Calculations on a Mn atom occupying a La lattice site (Mn_La) in A-La₂O₃ (charge +2, spin 1, about C3v symmetry, nucleus: O with 1 Mn at 1.73 Å and 3 La at 2.46 Å, 1.73 Å from the atom with the most spin) with DD-PBE0 on HSE06 geometries yield an a_iso(¹⁷O) of -3.63 MHz, a ¹⁷O anisotropic HFCC A_aniso (A∥ = A_iso + 2A_aniso) of 7.56 MHz, an oxygen-17 quadrupole coupling constant (QCC) of -6.40 MHz and an integrated spin magnetization in the atom's Voronoi volume of 0.053 electrons. With r2SCAN ΔSCF, we obtain for an O atom (neighbours Ga at 1.81 Å (which has 4 O), Zn at 1.95 Å (4 O), Zn at 1.95 Å (4 O); 3.22 Å from the defect) at an O vacancy (charge 0; the missing O was bonded to 1 Ga and 3 Zn; nearest metals Zn at 1.4 Å, Zn at 1.8 Å, Zn at 1.9 Å, Ga at 3.0 Å and Zn at 3.4 Å) in amorphous GaZnO_x (Ga/Zn = 1/5) (remark: not checked against measurements; a learned potential made the glass; includes a lasting rearrangement of the glass) a XPS chemical shift ΔEb of the O 1s level relative to its mean in the defect-free film of -0.43 eV. Calculations on the transfer of one hydrogen atom from HCOOH* to the surface, leaving HCOO*, on Ir(111) initially covered with 1.2 EtCp groups/nm² (surface cell area 1.61 nm²) with rev-vdW-DF2 (remark: this method missed its lab check on clean surfaces' barriers; the clean surface's cell may differ in width) yield a change in apparent activation energy relative to the clean surface, both measured from the gas phase of -0.12 eV. With RPBE//rev-vdW-DF2, we obtain for Al(N(CH₃)₂)(Cp)(ads) → Al(N(CH₃)₂)(ads) + Cp(ads) on NiAl(100) (Al termination) (remark: an adsorbate's ring lies on the surface, and has nearly left its metal; the saddle is mainly another motion than the bond's breaking) an activation barrier relative to the adsorbed reactant of 0.83 eV. Calculations on the reaction F* + H* → HF(g) (recombinative desorption) at neighbouring atoms of two dimers in one row (Si-F and Ge-H) on otherwise clean Si(001)-2×1 (2.36 nm² cell) with RPBE//r2SCAN+rVV10 (remark: r2SCAN+rVV10 missed its lab check on barriers; the reference surface relaxed to a lower form) yield a reaction barrier of 2.20 eV, a back-reaction barrier from the surface-bound products of 0.27 eV and a maximum rise in energy from any state to a later one on the full reaction and desorption profile of 2.20 eV. Calculations on diffusion of the interstitial C in bulk C54 TiSi2 with rev-vdW-DF2 (remark: the same calculation in r2SCAN missed its lab check) yield an energy barrier for migration of 0.85 eV. With CCSD(T)//ωB97X-D3(BJ), we obtain for the gas-phase dissociation LaCl3(SMe2) → LaCl2(SMe2) + Cl (remark: not checked against measurements) a dissociation energy at 0 K of 5.55 eV. With HSE06 hybrid DFT, we obtain for the Ti-Be pair (Ti_Al–Be_Al) in w-AlN (charge -1, spin 1/2, about Cs symmetry, nucleus: Al with 4 N at 1.85 to 1.90 Å, 3.22 Å from the atom with the most spin, mean of 2 alike) (remark: the sign means little, as η is near 1) a ²⁷Al quadrupolar coupling constant of -2.33 MHz and a quadrupole asymmetry parameter of 0.92. Calculations on an O atom (bonded to 2 In and 1 Ga at 1.82 to 2.17 Å) in amorphous In-Ga oxide (In:Ga = 1:2) (defect-free, quenched sample 5) with HSE06 on r2SCAN geometries (remark: such values missed their lab check; a learned potential made the glass) yield an electric quadrupole coupling constant C_Q of the O-17 nucleus of 5.67 MHz. Calculations on a surface Ge atom (bonded to 3 Ge, and to Si of the adsorbate; 0.3 Å below the adsorbate-free surface's top heavy atom; one of 3 alike) beside the adsorbed product of the step SiCl3* → SiCl2* + Cl* (earlier: Si2Cl6 dissociates at its bond to SiCl3; SiCl3 = trichlorosilyl) on bare Ge(100) slab with p(2×2) dimer buckling (θ = 0.78 nm⁻²) with HSE06 ΔSCF on r2SCAN+rVV10 geometries (remark: its lab check passed, but had no case like this; a 3p hole stands in for the 3d one; the product may have lower forms) yield a BE(Ge 3d5/2) relative to E_vac of the surface prior to adsorption (single-line experimental calibration) of 33.82 eV and a germanium 3d5/2 core-electron binding energy shift (ΔCEBE) from the same level in the substrate of 0.00 eV. Calculations on a Cl atom (in Cl3V; bonded to V; accepting an H bond from O; one of 2 alike) of the adsorbed product of the step O-H* + VCl4 → O-VCl3* + HCl on α-cristobalite SiO₂(101) slab with single (Q3) silanols at a coverage of 4.9 nm⁻² (θ = 0.61 nm⁻²) with r2SCAN on r2SCAN+rVV10 geometries (remark: the product may have lower forms) yield a net Bader charge of the chlorine atom in the ground state of -0.53 e, a Bader charge of Cl with the core hole (hole charge included) of 0.09 e and an increase in the adsorbate's Bader electron population with the core hole (an overestimate of the charge transfer) of 0.20. Calculations on a Si atom (bonded to 3 O at 1.61 to 1.63 Å and 1 Si at 2.33 Å; 1.2 Å from the defect's centre; 2.3 Å into the amorphous SiO2 from the interface) at an O vacancy (charge 0; 2.5 Å into the amorphous SiO2 from the interface) in a stack of SiO₂/Si(111) interface with r2SCAN ΔSCF on HSE06 geometries (remark: atoms' shifts narrowly missed their lab check; one small model of the interface; the frozen core made Si's shifts 12% too large in test molecules; includes this model's interface dipole) yield a Si 2p core-level shift relative to the mean binding energy inside defect-free Si of 2.77 eV. Calculations on Ga on Hf's site next to W on Hf's site in HfZrO4 in Pc (polar orthorhombic phase, Hf and Zr in alternate (001) planes, charge -2, spin 3/2, about C1 symmetry, nucleus: Ga with 6 O at 1.93 to 2.19 Å, part of the defect, 3.52 Å from the atom with the most spin) with PBEsol on HSE06 geometries (remark: the sign means little, as η is near 1) yield an e²qQ/h for ⁶⁹Ga of 9.64 MHz. Calculations on an O vacancy near the interface of HfO2/SiO2 on Si0.75Ge0.25(001) strained to Si (2.6 Å into the amorphous SiO2 from interface 1, the upper (001) face of Si0.75Ge0.25 against SiO2, total charge 0, reaction: among the atoms of Si-Si + H2O, a step that breaks Si-H and O-H and forms Si-H and O-H) with HSE06 hybrid DFT (remark: one path at one site in one model; not checked against measurements) yield an IS energy referenced to the separated reactants, neutral site and gas-phase H₂O of -2.68 eV and an energy of the final state with respect to the neutral site plus free H₂O of -2.68 eV. Calculations on the reactant complex of the gas-phase ligand exchange ZrHCl3 + AlH3 → ZrH2Cl2 + AlH2Cl (singlet) with ωB97X-D3(BJ) yield an aluminum–chlorine distance for the bond that the reaction forms of 4.08 angstrom and a MBO of the Al–Cl bond that forms in the reaction of 0.00. With r2SCAN + Landauer transport, we obtain for Mn substituting for Ru at the Σ9 (221)[1-10] symmetric tilt grain boundary in CsCl-type RuAl (1.25 solute atoms per nm²) (remark: this method missed its lab check on pure metals' clean boundaries; what a magnetic solute adds depends strongly on the functional; may not be converged) a solute contribution to the specific grain boundary resistance of 0.211 fΩ m², an ASR (area-specific resistance) of 1.06 fΩ m², an average probability of electron reflection of 59.4 % and a Landauer conductance per unit cross-sectional area of 0.5598 ×10¹⁵ S/m². With LC-ωPBE-D3(BJ)/SMD//B3LYP-D4, we obtain for the aqueous-phase reaction of the HF₂⁻ anion with the cyclic silicon nitride cluster SiF₂NH(SiH₂NH) that breaks the Si–N bond of SiF₂-NH (1 M etchant, 3 more waters treated explicitly, associative channel) (remark: this method missed its lab check; the change with temperature is unreliable; rough, as its top isn't a saddle; ωB97M-V's Si-N barriers are far below those from measured etch rates) a log10(k_Eyring/s⁻¹) per bond at 80 °C with 1 mol/L etchant of 6.7. Calculations on the reaction AsH3(g) → AsH2* + H* (dissociative adsorption) at the two atoms of one dimer (bare As and bare As) on clean AlAs(001)-c(4×4)β (the dimer is the middle one of its block, 1.28 nm² cell) with transition-state theory on RPBE//r2SCAN+rVV10 (remark: r2SCAN+rVV10 missed its lab check on barriers) yield a log10 of the barrier-crossing rate in s⁻¹ per vacant site from the gas phase at 400 °C and 1 Torr of -9.8, a log10 of the barrier-crossing rate in s⁻¹ per vacant site from the gas phase at 550 °C and 1 Torr of -7.3 and a log10 of the barrier-crossing rate in s⁻¹ per vacant site from the gas phase at 700 °C and 1 Torr of -5.5. With r2SCAN+rVV10 on rev-vdW-DF2 geometries, we obtain for an ordered monolayer of the carboxylic acid C7H5F9O2 (R-COOH → RCOO* + ½ H2, R = 1H,1H,2H,2H-perfluorohexyl) on bare Co(0001) (3.81 molecules per nm², 2 per cell) (remark: this kind of calculation missed its lab check; such changes were mostly too negative) a WF shift vs. uncoated substrate of 0.53 eV. With harmonic transition-state theory on optB88-vdW//rev-vdW-DF2, we obtain for the reaction RuCp2* → Ru(cyclo[CCHCHCHCH])(Cp)* + H* on Ru(10-15) precovered with 11.8 H per nm² (1.69 nm² cell) (remark: the same calculation in rev-vdW-DF2 missed its lab check on clean surfaces' barriers; an adsorbate's ring lies on the surface, and has nearly left its metal; may be too fast, as any rise to the separated fragments isn't counted) a log10(k1/s⁻¹), forward step, T = 200 °C of 8.6, a log10(k1/s⁻¹), forward step, T = 300 °C of 9.4 and a log10(k1/s⁻¹), forward step, T = 400 °C of 10.0. With r2SCAN meta-GGA, we obtain for an added carbon atom in amorphous Ru₇₂B₂₈ (mean of the supercells, without zero-point correction) (remark: not checked against measurements; a site's energy may be too low, if the glass itself settled; a most stable site has a host atom moved to another place, and a lower one may have been missed; a learned potential made the glass) a solution energy at the most stable site per atom, relative to diamond of 0.30 eV. With optB88-vdW//rev-vdW-DF2, we obtain for the reaction Si2H6* → 2 SiH3* on Mo(110) precovered with 7.1 F per nm² (1.12 nm² cell) (remark: not checked against measurements; the layer rearranges into a higher form than its reference, and a lower one may exist; an adsorbate has partly split; an adsorbed state may be short-lived; it may split as it lands) an energy of reaction with all species adsorbed separately of 0.27 eV. With ωB97X-D3(BJ), we obtain for a ligand-exchange intermediate for MoI₄(g) + Zn(C₂H₅)₂(g) → Mo(C₂H₅)I₃(g) + Zn(C₂H₅)I(g) (triplet, with both the old and the new bonds, off the path) a zinc–iodine distance for the bond that the reaction forms of 2.82 angstrom and a MBO of the Zn–I bond that forms in the reaction of 0.26. With r2SCAN on HSE06 geometries, we obtain for an Au atom occupying a Si lattice site (Au_Si) in 4H-SiC (4H polytype, charge -2, spin 1/2, on the hexagonal site of Si, about Cs symmetry, nucleus: Si with 4 C at 1.82 to 1.90 Å, 3.1 Å from the atom with the most spin, mean of 4 alike) an integrated spin magnetization in the atom's Voronoi volume of 0.002 electrons. With DD-PBE0 on HSE06 geometries, we obtain for the O-Ti pair (Oᵢ–Ti_Hf) in o-HfO₂ in Pca2₁ (charge +1, spin 1/2, about C1 symmetry, nucleus: Ti with 8 O at 1.91 to 2.70 Å, part of the defect, 2.16 Å from the atom with the most spin) (remark: not checked against measurements; this charge is never the stable one; the electron may be partly the host's own; the sign means little, as η is near 1) a quadrupole coupling constant eQV_zz/h for titanium-47 of -35.1 MHz. With DFT-LDA, we obtain for monoclinic (P21/c) ZrO2 with Ce on 12.5% of the cation sites (clamped to the polar phase's (001) plane at -2% biaxial strain, in its own lowest orientation, one quasi-random Zr28Ce4O64 cell) (remark: not checked against measurements; the monoclinic phase is strongly distorted) a relative energy with respect to the ferroelectric Pca2_1 film of -4.9 meV per formula unit. Calculations on a hydroxyl's H at interstitial H (charge +1) in a-InGaZnO₄ at a low density of 5.24 g/cm³ with HSE06 on r2SCAN geometries (remark: such values missed their lab check, which had only other elements; a learned potential made the glass; some sites aren't minima in HSE06; some sites include a lasting rearrangement of the glass) yield a mean abs(C_Q) for ²H over 36 sites of 0.266 MHz, a ²H C_Q magnitude (min. of 36 sites) of 0.183 MHz, an unsigned quadrupolar coupling C_Q of the ²H nucleus, greatest value among 36 sites of 0.305 MHz and a SD (1σ) of abs(C_Q) for ²H over 36 sites of 0.033 MHz. Calculations on Mg-Hf codoped zincblende Al₀.₆₇Sc₀.₃₃N with 4.17% and 4.17% of the cations replaced, respectively (fully relaxed, single Al₂₈Sc₁₆Hf₂Mg₂N₄₈ SQS) with r2SCAN meta-GGA (remark: not checked against measurements) yield a ΔE vs. wurtzite (B4) of 119.6 meV per formula unit. Calculations on the fourth transition state in the aqueous cleavage of the Si-O bond of SiF3-OZr(OH)3 (a cluster model of a silicate of Zr) by F⁻ (3 further explicit waters, etchant at 1 mol/L, associative path; at this point: Si-O breaks) with ωB97M-V/SMD//B3LYP-D4 yield a Wiberg bond order (WBO) of the silicon–oxygen bond to the leaving group of 0.07, a charge of the central Si in Knizia's intrinsic atomic orbital scheme of 2.03 e and an IAO charge q(O) of the leaving atom of -0.90 e. With r2SCAN meta-GGA, we obtain for α-In₂Se₃-type AlGaSe₂Te monolayer, atomic planes Se/Al/Te/Ga/Se from bottom to top (relaxed from polar initial positions, fourfold metal on the lower side, sixfold on the upper) (remark: not checked against measurements; the polar form is unstable; another form is lower than the polar one) a valence-band maximum (VBM) vs. vacuum above the slab of -5.337 eV and a conduction band edge Ec relative to the vacuum level on the upper side of -5.163 eV. With harmonic transition-state theory on optB88-vdW//rev-vdW-DF2, we obtain for the reaction Co(cyclo[C(CHCH3)CHCHCHCH])(EtCp)* → Co(EtCp)* + cyclo[C(CHCH3)CHCHCHCH]* on Al/Co-terminated CoAl(110) (remark: the same calculation in rev-vdW-DF2 missed its lab check on barriers; no saddle, as the path falls straight to the products) a log10(k1/s⁻¹), forward step, T = 200 °C of 12.0, a log10(k1/s⁻¹), forward step, T = 300 °C of 12.2, a log10(k1/s⁻¹), forward step, T = 400 °C of 12.4 and a log10(k_rev/s⁻¹) at 300 °C, per site at unit coverages of 0.5. Calculations on a Tc atom occupying a Zr lattice site (Tc_Zr) in monoclinic ZrO₂ (N↑ − N↓ equivalent to 2 μB at q = -3 and 1 μB at q = -4, higher-lying local minimum at q = -3) with r2SCAN meta-GGA (remark: one charge is never the lowest (negative U); the host also self-traps holes; such energies were too low in their lab check) yield an Eem for hole capture at q = -4 (vertical, if radiative) of 2.56 eV.